PBE run on ordered Cd0.5Mg0.5S (space group P3m1, No. 156), neutral point defect V_Mg, vs. pure elements, 36 atoms/cell finished: energy of formation = 5.85 eV